Simulation summary

Calculations on BaO7SrTa2 (Immm) with r²SCAN+rVV10 yield a G-modulus of 77 GPa and a Young's modulus of 195 GPa. Calculations on Fe10Si2Y (Immm) with DFT-r2SCAN yield a G-modulus of 82 GPa and a Young's modulus of 205 GPa.